DFT results

compound, symmetry, system, method, remark, result
Cr₂WTi, No. 225, -, r2SCAN, -, density of states within about 0.2 eV of the Fermi energy 1.054 states/eV per atom; Fermi velocity averaged over the Fermi surface 4.139 10⁵ m/s; shear modulus (VRH average) 62.66 GPa; Young's modulus E in the Hill approximation 172.9 GPa; c11 383.1 GPa; c12 167.1 GPa
FeInF6, R-3, -, MACE-MPA-0 (machine-learned potential), not the ground state; without LO-TO splitting, highest phonon wavenumber at q = 0 (without LO–TO splitting) 616 cm⁻¹
InCdMg, No. 216, -, rMS-RPBEl, -, density of states within about 0.4 eV of the Fermi energy 0.373 states/eV per atom
SnZnCa, No. 129, -, PBEsol, -, electrical resistivity at 300 K 45 micro-ohm cm
Ag₄KCsRb₂Te₄, No. 12, -, PBEsol, without LO-TO splitting, highest phonon wavenumber at q = 0 (without LO–TO splitting) 153 cm⁻¹
Mn₄Mg₄Si₃Ge, No. 107, "+1.5% [110] uniaxial strain, lateral dimensions fixed", rev-vdW-DF2, not the ground state; doubtful: the result may owe much to the strain of another method's geometry, density of states within about 0.4 eV of the Fermi energy 0.592 states/eV per atom; spin polarization ratio near the Fermi energy -15.84 %; highest spin moment of any atom 2.037 μB
SnSiGe₂, No. 160, under biaxial strain of +3% in the (0001) plane, AM05, -, average volume per atom 27 A^3/atom
ZrSc2Al9, P-3m1, -, PET-OMAD-S (machine-learned potential), -, transverse elastic wave velocity in the polycrystal 4.199 km/s; Debye temperature from elastic wave velocities 539.0 K